[PBE+D3(BJ)] MoWSe2Te2 in P-6m2, hexagonal: lattice constant a = 3.382 Å, lattice constant c = 13.18 Å
[PBEsol] hexagonal niobium disilicide: lattice constant a = 4.771 Å, lattice constant c = 6.572 Å, density = 5.731 g/cm³, mean distance to the nearest neighbour = 2.573 Å, shortest distance between two atoms = 2.558 Å; vs experiment: a = 4.797 Å (hexagonal), density 5.72 g/cm³ (C40, X-ray density)
[PBE] AlScN2 in P3m1, trigonal, nitrogen-site oxygen (site 3 of 6), substitution level 1/18: lattice constant a = 3.308 Å, lattice constant c = 15.91 Å, mean distance from the doped site to its 4 nearest neighbours = 2.088 Å, change in volume per atom = 0.017 %
[PBE] SnSiO4 in P2_1, monoclinic, oxygen-site phosphorus (site 7 of 8), substitution level 1/16: lattice constant a = 7.637 Å, lattice constant b = 7.561 Å, lattice constant c = 7.630 Å, mean distance from the doped site to its nearest neighbour = 2.267 Å, change in volume per atom = 0.487 %